First-principles data

CsReO4 (space group Pnma), (001) surface, ending in 2 O over Cs, from the bulk band edges / r2SCAN / ionization potential (IP): 7.45 eV
MgAu2F8 (space group P21/c), (001) surface, ending in F over F and Au, from the bulk band edges / HSE06 / ionization potential (IP): 10.54 eV